First-principles data

TiAl (P4/mmm), P trapped at a vacancy of Ti, P next to 7 Ti and 5 Al, one Al atom moved from its own site to a site of Ti | r2SCAN (remark: run without spin, though r2SCAN would give the crystal moments) | vibrational energy ħω of P in the fixed host (lowest of three modes) 20 meV | vibrational energy ħω of P in the fixed host (middle of three modes) 25 meV | vibrational energy ħω of P in the fixed host (highest of three modes) 30 meV